{"compound": "monoclinic germanium oxide(0 0 1)", "space_group": "P2_1/c", "system": "7.0 Å film", "method": "r²SCAN+rVV10", "remark": "doubtful: it includes the strain energy of another functional's geometry", "surface energy γ [J/m^2]": 1.8}
{"compound": "ZrCu2In(1 1 0)", "space_group": "Fm-3m", "system": "6.7 Å film", "method": "hybrid DFT (HSE06)", "remark": "doubtful: it includes the strain energy of another functional's geometry", "surface energy γ [J/m^2]": 1.6}